AgCo2Ta in P4/mmm, tetragonal was studied in MS2 (remark: doubtful), where its DOS near E_F (about ±0.2 eV) equals 0.181 states/eV per atom.

Pt2CoRh in C2/m, monoclinic (+1% [001] uniaxial strain) was studied in PBE, where its DOS near E_F (about ±0.2 eV) equals 1.358 states/eV per atom, its average Fermi velocity equals 3.033 10⁵ m/s, its spin polarization P close to the Fermi level equals -20.08 % and its maximum site-projected spin moment equals 1.999 μ_B.

Within LDA, Ni6GaSi in P4/mmm (-1% uniaxial strain along [110]) is found to have a DOS near E_F (about ±0.2 eV) of 0.923 states/eV per atom, an E_strained − E_unstrained of 0.960 meV atom⁻¹ and an applied uniaxial stress (σ > 0 for tension) of -2.972 GPa.

Within PBEsol, Ga5NiLu3 in P-62m, hexagonal is found to have a DOS near E_F (about ±0.2 eV) of 0.273 states/eV per atom.

Within PBE+SOC, B1 niobium carbide is found to have a DOS near E_F (about ±0.2 eV) of 0.368 states/eV per atom and an average Fermi velocity of 7.934 10⁵ m/s.

Within GFN1-xTB (tight binding), a two-dimensional (2D) nanosheet of NbSSe (strained -3% along both in-plane axes) is found to have a DOS near E_F (about ±0.2 eV) of 1.504 states/eV per atom, an E_strained − E_unstrained of 12.15 meV atom⁻¹ and an average in-plane stress (tensile positive) of -2.188 N/m.

AgMo3 in Pm-3n, cubic was studied in PBE, where its DOS near E_F (about ±0.2 eV) equals 0.754 states/eV per atom.

Ta3Hf in Cmmm, orthorhombic (-1.5% [001] uniaxial strain) was studied in LAK, where its DOS near E_F (about ±0.2 eV) equals 1.314 states/eV per atom.